DFT results

Ag₄SnSiS₆ (space group Cm, #8), +1.5% shear strain between [100] and [010] by PET-MAD-S 1.6 (machine-learned potential) => strain-induced change in total energy 0.165 meV atom⁻¹, shear stress component 0.154 GPa
FeCoPd₄Ni₁₀ (space group C2/m, #12), +1% uniaxial strain along [010], other dimensions held by PET-OMat-S (machine-learned potential) => strain-induced change in total energy 1.050 meV atom⁻¹, applied uniaxial stress (σ > 0 for tension) 2.723 GPa
CrCo₃S₄ (space group P4̄3m, #215), +2% biaxial strain in the (001) plane by PET-OMat-S (machine-learned potential) => strain-induced change in total energy 5.223 meV atom⁻¹, average in-plane normal stress (+ tensile, − compressive) 2.359 GPa
UCo₂Ni₂Sn (space group Imm2, #44), +2.4% biaxial strain in the (100) plane by PET-OMat-S (machine-learned potential) => strain-induced change in total energy 11.15 meV atom⁻¹, average in-plane normal stress (+ tensile, − compressive) 5.139 GPa
TaMo₁₅ (space group Pm3̄m, #221), +1.5% biaxial strain in the (001) plane by HSE (remark: doubtful) => strain-induced change in total energy 12.22 meV atom⁻¹
Ba2HfO4 (space group I4/mmm), +0.5% biaxial strain in the (110) plane by MACE-MPA-0 (machine-learned potential) => strain-induced change in total energy 0.578 meV atom⁻¹, average in-plane normal stress (+ tensile, − compressive) 1.070 GPa
Ta₃Co₅ (space group Cmmm, #65), -3.6% uniaxial strain along [010], other dimensions held by PET-OMat-S (machine-learned potential) => strain-induced change in total energy 18.11 meV atom⁻¹, applied uniaxial stress (σ > 0 for tension) -12.63 GPa
InGa₄P₂As₃ (space group Imm2, #44), -3% uniaxial strain along [010] by PET-OMat-S (machine-learned potential) => strain-induced change in total energy 7.141 meV atom⁻¹, applied uniaxial stress (σ > 0 for tension) -3.293 GPa